Computed values

Cu-on-Si substitution at the tetragonal-MoSi₂(110)/α-quartz-SiO₂(0001) coincidence interface, O-terminated on the SiO₂ side, one impurity atom per 1.59 nm², near-coincidence match of 9:7 surface cells, in-plane rotation 19°, misfit accommodated by straining SiO₂ 4.4% and 4% by PBEsol (remark: not checked against measurements; an idealized interface, with no sites tried inside the SiO2; the partner has distorted) => min E_seg vs. substitutional solute in bulk MoSi₂ (E_seg < 0: segregation favored) -0.61 eV
tetragonal MoSi₂(110) ∥ 3C-SiC(111) (Si-terminated) coincidence interface with Mn on an Si site, solute at the most compressed of the Si sites, 0.71 nm² of interface per solute, matching 4:9 surface unit cells, rotated 0.1°, SiC at -2% and -2.3% strain by r2SCAN (remark: not checked against measurements; an idealized interface, with no sites tried inside the SiC) => solute binding energy relative to a substitutional site in bulk MoSi₂, negative if bound 0.43 eV
Cu substituting for Si at the coincidence interface of tetragonal MoSi₂(110) with bcc Ta(110), one solute per 1.06 nm² of interface, lattice-matched at 3:7 surface cells with a 24.7° twist, mismatch strain of 1.4% and -3.1% taken up by Ta by r2SCAN (remark: not checked against measurements; an idealized interface, with no sites tried inside the Ta) => min E_seg vs. substitutional solute in bulk MoSi₂ (E_seg < 0: segregation favored) -0.22 eV
As substituting for Si at the (114)[1-10] symmetric tilt grain boundary in C11b MoSi2, one solute atom per 0.81 nm² by RPBE (remark: not checked against measurements) => min E_seg vs. substitutional solute in bulk MoSi₂ (E_seg < 0: segregation favored) -0.47 eV